First-principles data

Formula & System & Theory & Wiberg bond index between W and the ligand's phenolic O & Wiberg index of the tungsten–carboxyl oxygen bond & Minimum Wiberg index of the W=O bonds & Highest W–oxo Wiberg bond order & Smallest W–O(hydroxide) Wiberg bond index (WBI) & W–OH Wiberg bond order (highest value) \\
\hline
[WO₂(C₇H₄O₃)(OH)₂]2− in water & distorted octahedral, singlet, ligand bound by 1 carboxyl O and 1 phenolic O; ligand, in any protonation state: salicylate & ωB97M-V/SMD//B3LYP-D4 with no outer waters & 0.42 & 0.30 & 1.55 & 1.58 & 0.67 & 0.68 \\